Calculated properties

BEEF-vdW predicts that a neutral I-on-Cl antisite in ZrI2Cl (space group Amm2) (32-atom cell, from the pure elements) (remark: doubtful: it includes the strain energy of another functional's geometry) has a formation energy of 1.0 eV.
hybrid DFT (HSE06) gives a Li_Nb^× center (site 3 of 3) in lithium niobium oxide LiNb4O6 (space group Pmmm, orthorhombic) (33 atoms per supercell, pure elements as reference) (remark: doubtful: it includes the strain energy of another functional's geometry) a formation energy of 1.2 eV.
rMS-RPBEl predicts that a V_Bi^× center in platinum bismuth antimonide Pt2BiSb (space group P-6m2, hexagonal) (32 atoms per supercell, pure elements as reference) (remark: doubtful: it includes the strain energy of another functional's geometry) has a formation energy of 2.1 eV.
DFT (r2SCAN) gives a neutral Zn-on-Cu antisite (site 2 of 6) in Mg3Cu8Zn (space group Cm) (36-atom cell, from the pure elements) a formation energy of -0.2 eV.